Relaxed structures from a DFT study of the gas-phase ligand exchange TaH(CH3O)4 + AlH3 → TaH2(CH3O)3 + AlH2(CH3O)

They can include metastable forms and fragments. Learned potentials proposed many of the starting structures.

The products' complex (1 Al, 4 C, 16 H, 4 O and 1 Ta atoms, singlet), relaxed in ωB97X-D3(BJ):
26
pbc="F F F"
Ta 0.118 0.024 0.613
C -2.811 -0.222 -0.599
H -2.764 0.678 -1.23
H -3.221 0.043 0.386
H -3.474 -0.963 -1.072
O -1.51 -0.779 -0.443
C 2.041 -1.981 -0.954
H 2.311 -2.312 -1.97
H 2.852 -1.354 -0.556
H 1.915 -2.859 -0.302
O 0.835 -1.225 -1.003
C 3.057 1.339 0.823
H 3.659 1.102 1.714
H 3.631 1.07 -0.079
H 2.851 2.422 0.806
O 1.855 0.622 0.866
C -1.724 2.577 1.066
H -2.17 2.142 1.975
H -1.212 3.515 1.343
H -2.53 2.822 0.353
O -0.812 1.687 0.48
H -0.463 0.124 2.272
Al -0.725 -1.948 -1.616
H -0.837 -3.479 -1.205
H -1.095 -1.49 -3.097
H 0.224 -1.553 1.429

The reactants' complex (1 Al, 4 C, 16 H, 4 O and 1 Ta atoms, singlet), relaxed in ωB97X-D3(BJ):
26
pbc="F F F"
Ta 0.176 -0.193 -0.153
C -0.893 2.048 -2.206
H -0.539 2.959 -1.697
H -0.571 2.079 -3.26
H -1.995 2.036 -2.167
O -0.366 0.906 -1.592
C 0.069 -1.14 2.925
H 0.525 -2.087 3.258
H -1.024 -1.202 3.058
H 0.448 -0.317 3.554
O 0.388 -0.918 1.58
C 3.225 -0.254 0.273
H 3.009 -0.724 1.247
H 3.887 -0.919 -0.307
H 3.747 0.702 0.442
O 2.038 -0.028 -0.449
C -1.111 -2.145 -2.157
H -0.524 -2.906 -2.697
H -1.252 -1.269 -2.813
H -2.098 -2.571 -1.91
O -0.438 -1.783 -0.975
H -1.683 0.175 0.539
Al -1.439 1.659 1.299
H -2.19 2.814 0.514
H -1.563 1.502 2.872
H 0.174 1.574 0.823
